DFT results

compound & space group & case & method & N(E) within ~0.4 eV of E$_F$ [states/eV per atom] \\
\hline
RhIn2 & P4/mmm & Pd substituting for Rh, 1 in 8 & r2SCAN+rVV10 & 0.458 \\